Simulation summary

With PBEsol on r²SCAN+rVV10 geometries, we obtain for perovskite BaTiO₃ with 1 Zn and 2 Nb both substituting for Ti per 8 formula units (most stable configuration found, fully relaxed, monoclinic Cm, pseudocubic a ≤ b ≤ c) (remark: not checked against measurements) a mean Born effective charge of O along a of -2.97 e, a mean Born effective charge of O along b of -2.89 e and a mean Born effective charge of O along c of -2.89 e.

Calculations on Ruddlesden-Popper Sr4Ti3O10 with 2 La for Sr and 2 Na for Sr in 2 formula units (lowest arrangement found, stress-free, space group Pc, the ideal Ruddlesden-Popper cell's axes a ≤ b) with PBEsol on r²SCAN+rVV10 geometries (remark: not checked against measurements; the Ruddlesden-Popper cell can't hold tilts that may lower it; its symmetry isn't settled) yield a mean Born effective charge of O along a of -2.99 e, a mean Born effective charge of O along b of -2.99 e and a mean Born effective charge of O along c of -2.62 e.